DFT results

Within HSE06, with r²SCAN's spin-orbit correction, Ba2ZnGe2OS6 in P-421m, No. 113 (wavelength: 400, thickness: 2000, diameter: 80, bias: 5, gap: HSE06, bands: semilocal) is found to have a computed energy gap of the photodiode's absorbing layer of 3.35 eV.
Ag2MoO4 in Fd-3m, No. 227 was studied in HSE06, with r²SCAN's spin-orbit correction, where its computed energy gap of the photodiode's absorbing layer equals 3.57 eV.
Within HSE06, with r²SCAN's spin-orbit correction, MgCd2Se3 in Imm2, No. 44 is found to have a computed energy gap of the photodiode's absorbing layer of 2.02 eV.
Within HSE06, with r²SCAN's spin-orbit correction, Ba2MgTe3 in Pnma, No. 62 is found to have a computed energy gap of the photodiode's absorbing layer of 2.06 eV.
Within HSE06, without spin-orbit coupling, CuPN2 in I-42d is found to have a computed energy gap of the photodiode's absorbing layer of 3.29 eV.
Within HSE06, with r²SCAN's spin-orbit correction, chalcopyrite AgInS2 in I-42d, No. 122 is found to have a computed energy gap of the photodiode's absorbing layer of 1.47 eV.
SrYCuS3 in Pnma, No. 62 (wavelength: 220, thickness: 2000, diameter: 50, bias: 3, gap: HSE06, bands: semilocal) was studied in HSE06, with r²SCAN's spin-orbit correction, where its computed energy gap of the photodiode's absorbing layer equals 2.23 eV.
RbSb2Se4 in P-1, No. 2 was studied in HSE06, with r²SCAN's spin-orbit correction, where its computed energy gap of the photodiode's absorbing layer equals 1.57 eV.
Within HSE06, with r²SCAN's spin-orbit correction, orthorhombic ZnSnN2 in Pna21 (wavelength: 248, thickness: 2000, diameter: 80, bias: 5, gap: HSE06, bands: hse06) is found to have a computed energy gap of the photodiode's absorbing layer of 1.34 eV.
Within HSE06, with r²SCAN's spin-orbit correction, MgHgTe2 in I-42d, No. 122 (wavelength: 355, thickness: 2000, diameter: 80, bias: 5, gap: HSE06, bands: semilocal) is found to have a computed energy gap of the photodiode's absorbing layer of 1.31 eV.
Within HSE06, with r²SCAN's spin-orbit correction, CsSbSe2 in P21/c, No. 14 is found to have a computed energy gap of the photodiode's absorbing layer of 1.90 eV.
Within HSE06, without spin-orbit coupling, NaBO2 in R-3c, No. 167 is found to have a computed energy gap of the photodiode's absorbing layer of 6.04 eV.